Simulation summary

| compound | symmetry | functional | remark | bulk modulus [GPa] |
|---|---|---|---|---|
| tetragonal Ga2SbP | P-4m2 | PBEsol | - | 65 |
| rhombohedral Ge3SnSi2N8 | R-3m | PBE | - | 226 |
| trigonal Sn4Cu2AuCo | P3m1 | PET-OMat-S (machine-learned potential) | - | 84 |
| orthorhombic SrBaF2Cl2 | Imma | SevenNet-l3i5+D3(BJ) (machine-learned potential) | - | 46 |
| monoclinic ZnCdMg2Te2O2 | Pm | PBEsol | - | 61 |
| CoPt2Ni | Pmmm | MACE-MPA-0 (machine-learned potential) | - | 230 |
| CuInSSe | P3m1 | PET-MAD-S 1.6 (machine-learned potential) | - | 62 |
| orthorhombic Pb2Si3Ge5 | Imm2 | PET-OMAD-S (machine-learned potential) | - | 57 |
| MgNiF4 | Cmmm | MACE-MPA-0 (machine-learned potential) | - | 102 |
| orthorhombic BiMg2Sb3O12 | Cmm2 | r2SCAN | - | 174 |
| monoclinic GaAlSc3YN6 | C2 | MACE-MPA-0 (machine-learned potential) | - | 114 |
| orthorhombic Zn4HgSe4Te | Imm2 | SevenNet-l3i5 (machine-learned potential) | - | 51 |
| CoNiGe2Si2 | R3m | PET-OMat-S (machine-learned potential) | - | 137 |
| trigonal ZrRbCsF6 | P3m1 | PW91 | - | 30 |
| monoclinic Ni2Mo2Fe | C2/m | EAM (force field) | not the ground state | 152 |
| Ba2SrNb3O9 | P-3m1 | MACE-MPA-0 (machine-learned potential) | - | 160 |